Simulation summary

formula & space group & system & method & remark & result \\
\hline
adsorbate-free Cu(110) & - & reaction SiH2Cl2 → SiH2Cl* + Cl* (dissociative adsorption), A = 1.08 nm² per surface cell & r2SCAN+rVV10 & other bonds change too & zero-point energy correction to the reaction energy from the separated reactants to the product -0.07 eV \\
interstitial H near the interface of SiO2 on Si0.5Ge0.5(001) strained to Si & - & 1.8 Å into the amorphous SiO2 from interface 1, bonded to 1 Si at charge +1, bonded to 1 Si at charge -1 & hybrid DFT (HSE06) & one site in one model; this method missed its lab check & spacing of the (q/q−1) and (q+1/q) charge transition levels, U_eff = ε(q/q−1) − ε(q+1/q), at q = 0 0.57 eV \\
O-vacancy defect near the SiO2/Si0.25Ge0.75(001) interface, Si0.25Ge0.75 strain-free & - & 0.1 Å into the Si0.25Ge0.75 from interface 1, total charge 0, reaction: Si-Si + H2 → Si-H + H-Si & DFT (r2SCAN) & one path at one site in one model; may include a change elsewhere in the stack; the reactants have a lower arrangement; not checked against measurements & energy change from the isolated neutral site and gaseous H2 to the initial state 0.14 eV \\
wurtzite AlN & P63mc & B on Al's site next to Sc on Al's site, charge +1, spin 1/2, about Cs symmetry, nucleus: Sc with 4 N at 2.03 to 2.12 Å, part of the defect, 3.01 Å from the atom with the most spin & DD-PBE0 on HSE06 geometries & transition-metal guests' couplings missed their lab check & a_iso(⁴⁵Sc) -0.61 MHz; axial anisotropic part b of the scandium-45 hyperfine tensor (A∥ = a + 2b) 0.68 MHz \\
amorphous In-Zn oxide (In:Zn = 5:1) & - & In atom (bonded to 6 O; to 5 O without the defect; 2.75 Å from the defect) at interstitial H (charge +1; as a hydroxyl; nearest metals Zn at 2.4 Å, In at 2.6 Å, Zn at 2.7 Å, In at 2.7 Å and In at 2.8 Å) & LAK on r2SCAN geometries & such values missed their lab check, which had only other elements; a learned potential made the glass & ¹¹⁵In quadrupolar coupling constant C_Q -238 MHz \\
clean alpha-Al2O3 (1-102) & - & ordered monolayer of C6H6O (R-OH → RO* + H*, R = phenyl, H* on a surface anion), packing density 2.74 molecules/nm², 2 per supercell & rev-vdW-DF2 & - & mean molecule–substrate bond count 1.5 per molecule; mean molecule–substrate oxygen–aluminum bond distance 1.84 Å; bond distance between the adsorbate C and the surface Al 2.35 Å \\
Ge_3≡Ge• with added SH near the interface of HfO2 on Ge(001) & - & at a depth of 0.6 Å in Ge, measured from interface 2 between its lower (001) face and HfO2 & HISS & one site in one model; the site was built around H, so may be tight; a lower structure may be missing; the passivant also bonds to other atoms; includes a wider rearrangement of the stack; a nearby site is lower; a lower state of another sort isn't counted; its depth differs with its charge; not checked against measurements & passivation reaction energy (negative if exothermic) exchanging atoms with orthorhombic S8 and H2 molecules (Fermi level at mid-gap of Ge) -1.79 eV; passivation energy with H2S, releasing 1/2 H2 (negative if exothermic, Fermi level at Ge midgap) -1.29 eV \\
InSb (F-43m) at a substitutional Cd doping level of 9.0×10²⁰ cm⁻³ (In-site dopant fraction x = 6.25%) & - & periodic dopant array, charge state q = 0, cell fixed to the undoped r2SCAN+rVV10 lattice, no SOC & LAK on r2SCAN geometries & the same calculation in HSE06 missed its lab check & Burstein–Moss shift ΔEBM (undoped host, rigid bands, same hole concentration) 0.600 eV; conductivity effective mass of the undoped host with the same number of holes in the rigid-band model 0.405 mₑ; unscreened plasma energy of the undoped host in the rigid-band approximation at the same hole concentration 1.75 eV \\
gaseous GeMe3(NCO) & - & name: (isocyanato)trimethylgermane & G0W0@ωB97X-D3(BJ)//ωB97X-D3(BJ) & - & IE of occupied level 1, numbered from the top with degenerate levels merged 10.4 eV; IE of occupied level 2, numbered from the top with degenerate levels merged 11.6 eV; IE of occupied level 3, numbered from the top with degenerate levels merged 13.9 eV; IE of occupied level 4, numbered from the top with degenerate levels merged 14.3 eV; IE of occupied level 5, numbered from the top with degenerate levels merged 14.8 eV; IE of occupied level 6, numbered from the top with degenerate levels merged 15.2 eV \\
Zn-on-Hf substitutional defect near the amorphous HfO2/amorphous InGaZnO4 heterointerface & - & distance to interface 2 = 5.5 Å, in a-HfO2, O coordination number 7 & hybrid DFT (HSE06) & one site in one model; shallow levels aren't counted & equilibrium trap charge state with EF at Ev of a-InGaZnO4 0.00 e; equilibrium charge state at EF = EC in a-InGaZnO4 -2 e \\
pristine (-111) facet of m-ZrO2 & - & surface Zr atom (bonded to 6 O, and to Cl of the adsorbate; 1.1 Å below the adsorbate-free surface's top heavy atom; one of 2 alike) beside intact adsorbed TaCl5, θ = 0.75 nm⁻² & r2SCAN ΔSCF on r2SCAN+rVV10 geometries & its lab check passed, but had no case like this; less sure for a transition metal in a compound & Zr 3d5/2 relative binding energy (substrate line set to zero) 0.08 eV; initial-state component of the Zr 3d5/2 binding energy shift with respect to the substrate line 0.10 eV; relaxation contribution to the Zr 3d5/2 chemical shift with respect to the substrate peak -0.02 eV \\
the reaction 5 MoO2Cl2(g) + 3 SiCl4(g) + 21 H2(g) → Mo5Si3(s) + 22 HCl(g) + 10 H2O(g) & - & - & CCSD(T) with measured sublimation enthalpies and rev-vdW-DF2's formation energy of the solid & - & ΔH(298 K) of reaction 2.03 eV \\
the first transition state in the aqueous cleavage of the Si-O bond of Si(OSiH3)(OH)F-OSiH3 (a cluster model of SiO2) by water (helped by NH3) & - & 3 further explicit waters, etchant at 1 mol/L, associative path; at this point: Si-O forms and H transfer & B3LYP-D4/C-PCM & - & silicon–oxygen separation along the bond to the leaving group 1.628 Å; magnitude of the imaginary wavenumber 147 cm-1; length of the forming Si–O bond 2.313 Å; entering group–reaction centre–leaving group angle 80 deg \\
niobium disilicide & P6_222 & Al interstitial migration & DFT (r2SCAN) & - & Al magnetic moment in the lowest-energy configuration 0 μB; defect-induced volume change upon relaxation, lowest-energy state 20.0 Å3; minimum Al-Si distance in the ground state 2.28 Å; minimum Al-Nb distance in the ground state 2.52 Å \\
A-lanthanum(III) oxide & - & F substitutional on O complexed with a Sr substitutional on La, charge state +1, total spin 1/2, O site with CN = 6 (avg. O–La 2.73 Å), point group ≈ C1 & hybrid DFT (HSE06) & a lower, rearranged state exists & sum of F atomic spin populations 0.00 electrons; sum of La atomic spin populations -0.01 electrons; sum of O atomic spin populations 1.01 electrons; sum of Sr atomic spin populations 0.00 electrons \\
amorphous Ta2O5 with 4.7 OH per nm² & - & C atom (in C5H16NSi, which has no bond to the surface; bonded to 3 H and N; C-N 1.49 Å) of reacted SiMe3(NMe2) (turned into C5H16NSi (with H from the slab, with no bond to the surface)), coverage 0.79 per nm² & PBEsol ΔSCF on r2SCAN+rVV10 geometries & not checked against measurements; one small patch, and a learned potential made the glass; the surface is metastable, as it has a lower form; other products may be lower & C 1s binding energy shift vs. C bound to 3 H and N in gas-phase DMATMS -0.20 eV \\